Computed values

We ran DFT (r2SCAN) on an In atom (neighbours O at 2.09, 2.11, 2.11, 2.20 and 2.39 Å; nearest metal Zn at 3.28 Å; 2.47 Å from the defect) at an O vacancy holding one H (charge 0; as H on metal; the missing O was bonded to 3 In and 1 Ga; nearest metals Ga at 1.7 Å, In at 2.0 Å, In at 2.3 Å, In at 2.5 Å and Ga at 3.4 Å) in a-InGaZnO4 (remark: not checked against measurements; a learned potential made the glass; this method's Ga and In couplings were 30 to 70% too small in two measured radicals; the isotropic part lacks core polarization; this form is never the stable one in HSE06) and found that its ¹¹⁵In isotropic hyperfine coupling constant is 203 MHz, its smallest-magnitude principal value of the ¹¹⁵In hyperfine tensor is 200 MHz, its intermediate-magnitude principal value of the ¹¹⁵In hyperfine tensor is 201 MHz and its strongest principal hyperfine coupling to the indium-115 nucleus is 208 MHz.